{"compound": "infinite-layer CaCuO2", "system": "at 600 kelvin", "method": "r2SCAN", "lattice thermal conductivity [W/m-K]": 4.9, "isotopically pure lattice thermal conductivity [W/m-K]": 4.9, "lattice contribution to the thermal conductivity with 100 nm grains [W/m-K]": 4.3, "lattice component of thermal diffusivity [mm²/s]": 1.4, "constant-volume heat capacity [MJ/(m³ K)]": 3.39, "anharmonic phonon line width in % of frequency (heat-capacity-weighted average)": 7.0}
{"compound": "Mn2RhSe4", "space_group": "Cm, no. 8", "system": "at 600 kelvin", "method": "r2SCAN", "remark": "metallic, and in good metals electrons carry most of the heat; the lattice part leaves out scattering by electrons, so may be too high", "lattice contribution to the thermal conductivity parallel to a [W/m-K]": 0.79, "phonon thermal conductivity along b [W/m-K]": 1.3, "lattice thermal conductivity along the c axis [W/m-K]": 0.87}
{"compound": "Na2Pr4O2Cl9", "space_group": "P2_1/m, no. 11", "system": "at 300 kelvin", "method": "r2SCAN", "lattice thermal conductivity [W/m-K]": 0.65, "isotopically pure lattice thermal conductivity [W/m-K]": 0.65, "lattice contribution to the thermal conductivity with 100 nm grains [W/m-K]": 0.60, "lattice component of thermal diffusivity [mm²/s]": 0.42, "constant-volume heat capacity [MJ/(m³ K)]": 1.55, "anharmonic phonon line width in % of frequency (heat-capacity-weighted average)": 6.3}
{"compound": "banalsite (Na2BaAl4Si4O16)", "space_group": "Iba2, no. 45", "system": "at 600 kelvin", "method": "r2SCAN", "lattice thermal conductivity [W/m-K]": 2.0, "isotopically pure lattice thermal conductivity [W/m-K]": 2.0, "lattice contribution to the thermal conductivity with 100 nm grains [W/m-K]": 1.9, "lattice component of thermal diffusivity [mm²/s]": 0.73, "constant-volume heat capacity [MJ/(m³ K)]": 2.72, "anharmonic phonon line width in % of frequency (heat-capacity-weighted average)": 4.5}
{"compound": "HfO2", "space_group": "Pca21", "system": "at 600 K", "method": "r2SCAN", "lattice contribution to the thermal conductivity parallel to a [W/m-K]": 5.2, "phonon thermal conductivity along b [W/m-K]": 5.1, "lattice thermal conductivity along the c axis [W/m-K]": 6.1}
{"compound": "Ru2Sb3P", "space_group": "Pm, no. 6", "system": "at 300 kelvin", "method": "r2SCAN", "lattice contribution to the thermal conductivity parallel to a [W/m-K]": 14, "phonon thermal conductivity along b [W/m-K]": 17, "lattice thermal conductivity along the c axis [W/m-K]": 14}
{"compound": "Sr3Ag2Fe2O5Se2", "space_group": "I4/mmm, no. 139", "system": "at 300 kelvin", "method": "r2SCAN", "lattice thermal conductivity [W/m-K]": 1.6, "isotopically pure lattice thermal conductivity [W/m-K]": 1.6, "lattice contribution to the thermal conductivity with 100 nm grains [W/m-K]": 1.5, "lattice component of thermal diffusivity [mm²/s]": 0.69, "constant-volume heat capacity [MJ/(m³ K)]": 2.28, "anharmonic phonon line width in % of frequency (heat-capacity-weighted average)": 7.4}
{"compound": "MgNb2S4", "space_group": "Pnnm, no. 58", "system": "at 300 kelvin", "method": "r2SCAN", "lattice contribution to the thermal conductivity parallel to a [W/m-K]": 18, "phonon thermal conductivity along b [W/m-K]": 4.7, "lattice thermal conductivity along the c axis [W/m-K]": 21}
{"compound": "BaBe2N2", "space_group": "I4/mcm, no. 140", "system": "at 600 kelvin", "method": "r2SCAN", "lattice contribution to the thermal conductivity parallel to a [W/m-K]": 9.1, "phonon thermal conductivity along b [W/m-K]": 9.1, "lattice thermal conductivity along the c axis [W/m-K]": 2.6}
{"compound": "KCr3S5", "space_group": "C2/m, no. 12", "system": "at 600 kelvin", "method": "r2SCAN", "lattice thermal conductivity [W/m-K]": 2.8, "isotopically pure lattice thermal conductivity [W/m-K]": 2.8, "lattice contribution to the thermal conductivity with 100 nm grains [W/m-K]": 2.3, "lattice component of thermal diffusivity [mm²/s]": 1.3, "constant-volume heat capacity [MJ/(m³ K)]": 2.09, "anharmonic phonon line width in % of frequency (heat-capacity-weighted average)": 2.3}
{"compound": "As2Te3O11", "space_group": "P-1", "system": "at 300 K", "method": "r2SCAN+rVV10", "lattice contribution to the thermal conductivity parallel to a [W/m-K]": 4.7, "phonon thermal conductivity along b [W/m-K]": 2.5, "lattice thermal conductivity along the c axis [W/m-K]": 3.2}
{"compound": "YSF", "space_group": "Pnma, no. 62", "system": "at 300 kelvin", "method": "r2SCAN", "lattice thermal conductivity [W/m-K]": 4.4, "isotopically pure lattice thermal conductivity [W/m-K]": 4.4, "lattice contribution to the thermal conductivity with 100 nm grains [W/m-K]": 3.2, "lattice component of thermal diffusivity [mm²/s]": 2.4, "constant-volume heat capacity [MJ/(m³ K)]": 1.81, "anharmonic phonon line width in % of frequency (heat-capacity-weighted average)": 3.2}
{"compound": "YGaO3", "space_group": "C2/c, no. 15", "system": "at 600 kelvin", "method": "r2SCAN", "lattice contribution to the thermal conductivity parallel to a [W/m-K]": 2.9, "phonon thermal conductivity along b [W/m-K]": 2.5, "lattice thermal conductivity along the c axis [W/m-K]": 3.6}
{"compound": "melilite-type Y2Be2GeO7", "system": "at 300 kelvin", "method": "r2SCAN", "lattice contribution to the thermal conductivity parallel to a [W/m-K]": 5.0, "phonon thermal conductivity along b [W/m-K]": 5.0, "lattice thermal conductivity along the c axis [W/m-K]": 6.0}
{"compound": "Sr2P2Se6", "space_group": "P2_1/c, no. 14", "system": "at 600 kelvin", "method": "r2SCAN+rVV10", "lattice contribution to the thermal conductivity parallel to a [W/m-K]": 0.72, "phonon thermal conductivity along b [W/m-K]": 0.69, "lattice thermal conductivity along the c axis [W/m-K]": 0.85}
{"compound": "MgFeCrO4", "space_group": "P4_122, no. 91", "system": "at 300 kelvin", "method": "r2SCAN+U", "lattice contribution to the thermal conductivity parallel to a [W/m-K]": 27, "phonon thermal conductivity along b [W/m-K]": 27, "lattice thermal conductivity along the c axis [W/m-K]": 29}
{"compound": "CaNi3(P2O7)2", "space_group": "P2_1/c, no. 14", "system": "at 600 kelvin", "method": "r2SCAN+U", "lattice thermal conductivity [W/m-K]": 2.0, "isotopically pure lattice thermal conductivity [W/m-K]": 2.0, "lattice contribution to the thermal conductivity with 100 nm grains [W/m-K]": 1.8, "lattice component of thermal diffusivity [mm²/s]": 0.61, "constant-volume heat capacity [MJ/(m³ K)]": 3.25, "anharmonic phonon line width in % of frequency (heat-capacity-weighted average)": 4.0}
{"compound": "AgAuGa2Te4", "space_group": "I-4, no. 82", "system": "at 300 kelvin", "method": "r2SCAN+rVV10", "lattice contribution to the thermal conductivity parallel to a [W/m-K]": 0.60, "phonon thermal conductivity along b [W/m-K]": 0.60, "lattice thermal conductivity along the c axis [W/m-K]": 0.46}
{"compound": "Ac2Zr2O7", "space_group": "Fd-3m, no. 227", "system": "at 600 kelvin", "method": "r2SCAN", "lattice thermal conductivity [W/m-K]": 1.7, "isotopically pure lattice thermal conductivity [W/m-K]": 1.7, "lattice contribution to the thermal conductivity with 100 nm grains [W/m-K]": 1.5, "lattice component of thermal diffusivity [mm²/s]": 0.66, "constant-volume heat capacity [MJ/(m³ K)]": 2.58, "anharmonic phonon line width in % of frequency (heat-capacity-weighted average)": 7.4}
{"compound": "La6NiGe2S14", "space_group": "P3, no. 143", "system": "at 300 kelvin", "method": "r2SCAN", "lattice contribution to the thermal conductivity parallel to a [W/m-K]": 1.4, "phonon thermal conductivity along b [W/m-K]": 1.4, "lattice thermal conductivity along the c axis [W/m-K]": 1.9}
{"compound": "CoU2S5", "space_group": "C2/c", "system": "at 300 K", "method": "r2SCAN", "lattice thermal conductivity [W/m-K]": 1.1, "isotopically pure lattice thermal conductivity [W/m-K]": 1.1, "lattice contribution to the thermal conductivity with 100 nm grains [W/m-K]": 0.95, "lattice component of thermal diffusivity [mm²/s]": 0.56, "constant-volume heat capacity [MJ/(m³ K)]": 1.94, "anharmonic phonon line width in % of frequency (heat-capacity-weighted average)": 4.5}
{"compound": "chalcopyrite LiGaTe2", "space_group": "I-42d", "system": "at 300 K", "method": "r2SCAN+rVV10", "lattice thermal conductivity [W/m-K]": 5.9, "isotopically pure lattice thermal conductivity [W/m-K]": 6.1, "lattice contribution to the thermal conductivity with 100 nm grains [W/m-K]": 3.0, "lattice component of thermal diffusivity [mm²/s]": 4.5, "constant-volume heat capacity [MJ/(m³ K)]": 1.31, "anharmonic phonon line width in % of frequency (heat-capacity-weighted average)": 1.0}
{"compound": "Cs2PdCl4", "space_group": "P4/mmm", "system": "at 300 K", "method": "r2SCAN+rVV10", "lattice thermal conductivity [W/m-K]": 0.77, "isotopically pure lattice thermal conductivity [W/m-K]": 0.77, "lattice contribution to the thermal conductivity with 100 nm grains [W/m-K]": 0.62, "lattice component of thermal diffusivity [mm²/s]": 0.70, "constant-volume heat capacity [MJ/(m³ K)]": 1.10, "anharmonic phonon line width in % of frequency (heat-capacity-weighted average)": 6.2}
{"compound": "BiInSe3", "space_group": "R3m, no. 160", "system": "at 300 kelvin", "method": "r2SCAN+rVV10", "lattice thermal conductivity [W/m-K]": 0.97, "isotopically pure lattice thermal conductivity [W/m-K]": 0.98, "lattice contribution to the thermal conductivity with 100 nm grains [W/m-K]": 0.79, "lattice component of thermal diffusivity [mm²/s]": 0.66, "constant-volume heat capacity [MJ/(m³ K)]": 1.48, "anharmonic phonon line width in % of frequency (heat-capacity-weighted average)": 5.0}
{"compound": "CoAs2O6", "space_group": "P-31m, no. 162", "system": "at 600 kelvin", "method": "r2SCAN+U", "lattice contribution to the thermal conductivity parallel to a [W/m-K]": 11, "phonon thermal conductivity along b [W/m-K]": 11, "lattice thermal conductivity along the c axis [W/m-K]": 5.7}
{"compound": "BP", "space_group": "R-3m", "system": "at 600 K", "method": "r2SCAN", "lattice thermal conductivity [W/m-K]": 140, "isotopically pure lattice thermal conductivity [W/m-K]": 150, "lattice contribution to the thermal conductivity with 100 nm grains [W/m-K]": 63, "lattice component of thermal diffusivity [mm²/s]": 46, "constant-volume heat capacity [MJ/(m³ K)]": 3.03, "anharmonic phonon line width in % of frequency (heat-capacity-weighted average)": 0.38}
{"compound": "MgTa2O6", "space_group": "P321, no. 150", "system": "at 300 kelvin", "method": "r2SCAN", "lattice contribution to the thermal conductivity parallel to a [W/m-K]": 6.2, "phonon thermal conductivity along b [W/m-K]": 6.2, "lattice thermal conductivity along the c axis [W/m-K]": 9.4}
{"compound": "BaNb2O3(PO4)2", "space_group": "R-3c, no. 167", "system": "at 300 kelvin", "method": "r2SCAN", "lattice thermal conductivity [W/m-K]": 1.5, "isotopically pure lattice thermal conductivity [W/m-K]": 1.5, "lattice contribution to the thermal conductivity with 100 nm grains [W/m-K]": 1.4, "lattice component of thermal diffusivity [mm²/s]": 0.74, "constant-volume heat capacity [MJ/(m³ K)]": 2.08, "anharmonic phonon line width in % of frequency (heat-capacity-weighted average)": 3.8}
{"compound": "Cu2SiTe2Se", "space_group": "Cmc2_1, no. 36", "system": "at 300 kelvin", "method": "r2SCAN", "lattice contribution to the thermal conductivity parallel to a [W/m-K]": 4.9, "phonon thermal conductivity along b [W/m-K]": 4.8, "lattice thermal conductivity along the c axis [W/m-K]": 5.2}
{"compound": "CuIn2AsS2", "space_group": "I-4m2, no. 119", "system": "at 300 kelvin", "method": "r2SCAN", "lattice contribution to the thermal conductivity parallel to a [W/m-K]": 6.8, "phonon thermal conductivity along b [W/m-K]": 6.8, "lattice thermal conductivity along the c axis [W/m-K]": 5.0}
{"compound": "MnSnF6", "space_group": "R-3", "system": "at 300 K", "method": "r2SCAN+U", "lattice thermal conductivity [W/m-K]": 3.6, "isotopically pure lattice thermal conductivity [W/m-K]": 3.6, "lattice contribution to the thermal conductivity with 100 nm grains [W/m-K]": 3.0, "lattice component of thermal diffusivity [mm²/s]": 1.5, "constant-volume heat capacity [MJ/(m³ K)]": 2.42, "anharmonic phonon line width in % of frequency (heat-capacity-weighted average)": 4.0}
{"compound": "YSbS3", "space_group": "P2_1/m, no. 11", "system": "at 300 kelvin", "method": "r2SCAN+rVV10", "lattice contribution to the thermal conductivity parallel to a [W/m-K]": 3.2, "phonon thermal conductivity along b [W/m-K]": 5.4, "lattice thermal conductivity along the c axis [W/m-K]": 2.5}